CuNiSn₄ in R3̄m, #166; DFT (PBEsol); bulk modulus B_0: 84 GPa